HSE06 predicts that Cd on Ga's site next to Mg on Ga's site in wurtzite GaN [P63mc] (charge -1, spin 1/2, about Cs symmetry, nucleus: Cd with 4 N at 2.14 to 2.25 Å, part of the defect, 2.25 Å from the atom with the most spin) (remark: the isotropic part lacks core polarization) has an isotropic ¹¹¹Cd hyperfine coupling a of 388 MHz and an axial ¹¹¹Cd hyperfine coupling b (A∥ = a + 2b) of -51.9 MHz.